Calculated properties

When Hf3ZrCN3 in No. 71 is calculated with PET-MAD-S 1.6 (machine-learned potential), the K0 is 230 GPa.